{"compound": "(101)-oriented FeGa surface", "space_group": "P4/mmm, No. 123", "system": "slab: large", "method": "RPBE", "adsorption energy of H by RPBE [eV]": -0.17, "adsorption energy of Cl by RPBE [eV]": -0.63, "adsorption energy of H less that of Cl by RPBE [eV]": 0.46}
{"compound": "(100)-oriented HgCd3S4 surface", "space_group": "P-43m, No. 215", "method": "RPBE", "remark": "relaxed again to a volume 9% larger than its try's", "adsorption energy of H by RPBE [eV]": 0.77}